{"compound": "Y₄NiMn₃O₁₂", "space_group": "P1̄, triclinic", "method": "r2SCAN+U", "remark": "Some of its fitted couplings may be false, so none of these values can be relied on", "Curie temperature [K]": 200, "mean field temperature [K]": 307, "Curie Weiss temperature [K]": 302, "magnon bandwidth [meV]": 88, "spin wave stiffness [meV Å²]": 99, "exchange stiffness [pJ/m]": 2.3}
{"compound": "Sr₃In₂F₁₂", "space_group": "P4/mbm, tetragonal", "method": "DFT (r2SCAN)", "nearest neighbours (In–F) [Å]": 2.10, "nearest neighbours (Sr–F) [Å]": 2.50}
{"compound": "Zr₄C₃Sb", "space_group": "P6₃/mmc, hexagonal", "system": "121Sb Mössbauer resonance", "method": "DFT (r2SCAN)", "isomer shift against InSb (Sb) [mm/s]": 0.12, "quadrupole coupling (Sb) [mm/s]": 10.48, "field gradient Vzz (Sb) [×10²¹ V/m²]": -23.9, "field gradient's asymmetry (Sb)": 0.00}
{"compound": "CrV₃O₈", "space_group": "Cm, monoclinic", "method": "r2SCAN+U", "electron effective mass [electron masses]": 2.40}
{"compound": "Cu₃InO₆", "space_group": "Cmmm, orthorhombic", "method": "DFT (r2SCAN)", "volume [Å³ per atom]": 10.4}
{"compound": "Ni₄Zn₃In", "space_group": "R3̄m, rhombohedral", "method": "DFT (r2SCAN)", "plasma frequency [eV]": 5.93, "rms Fermi velocity [×10⁵ m/s]": 5.43, "resistivity times mean free path [×10⁻¹⁶ Ω m²]": 8.09, "lowest plasma frequency [eV]": 5.89, "highest plasma frequency [eV]": 5.95, "resistivity times mean free path along best axis [×10⁻¹⁶ Ω m²]": 8.01}
{"compound": "LaYRh", "space_group": "P2₁/c, monoclinic", "method": "DFT (r2SCAN)", "colour CIELAB (L*)": 75, "colour CIELAB (a*)": 5, "colour CIELAB (b*)": 8, "colour CIELAB (C*)": 9}
{"compound": "Ca₂PdCu₃Sb₄", "space_group": "P4̄m2, tetragonal", "system": "121Sb Mössbauer resonance", "method": "DFT (r2SCAN)", "mean isomer shift against InSb [mm/s]": 0.16}
{"compound": "LaAcI₅", "space_group": "P2₁/m, monoclinic", "method": "r2SCAN+rVV10", "nearest neighbours (La–I) [Å]": 3.29, "nearest neighbours (Ac–I) [Å]": 3.30}
{"compound": "Fe₂Ni", "space_group": "C2/m, monoclinic", "method": "DFT (r2SCAN)", "field gradient Vzz (Ni) [×10²¹ V/m²]": -2.71, "field gradient's asymmetry (Ni)": 0.29, "quadrupole coupling size (Ni) [MHz]": 10.6, "highest NQR line (Ni) [MHz]": 5.38}
{"compound": "CuSe₆Br₂", "space_group": "P1̄, triclinic", "method": "r2SCAN+rVV10", "volume [Å³ per atom]": 25.8}
{"compound": "CuAgZn", "space_group": "P4/nmm", "method": "DFT (r2SCAN)", "states at the Fermi level [per eV per atom]": 0.24}
{"compound": "Sc₂Rh₅CuSi₂", "space_group": "P4/mbm, tetragonal", "method": "DFT (r2SCAN)", "permittivity at 633 nm (ε1)": -3.6, "permittivity at 633 nm (ε2)": 24}
{"compound": "K3Co(CN)6", "space_group": "P21/c", "method": "DFT (r2SCAN)", "electrons per atom (filled shells, K 3p)": 6.0, "band centre from the valence band top (filled shells, K 3p) [eV]": -11.04, "electrons per atom (filled shells, Co 3d)": 7.6, "band centre from the valence band top (filled shells, Co 3d) [eV]": -1.53, "electrons per atom (filled shells, C 2p)": 2.5, "band centre from the valence band top (filled shells, C 2p) [eV]": -2.74}
{"compound": "Fe₂GaSi", "space_group": "Pm3̄m, cubic", "method": "DFT (r2SCAN)", "reflectance (450 nm) [%]": 41, "reflectance (550 nm) [%]": 51, "reflectance (633 nm) [%]": 52, "reflectance (650 nm) [%]": 51}
{"compound": "Y6Pt2In", "space_group": "Immm", "method": "DFT (r2SCAN)", "reflectance (450 nm) [%]": 46, "reflectance (550 nm) [%]": 52, "reflectance (633 nm) [%]": 56, "reflectance (650 nm) [%]": 57}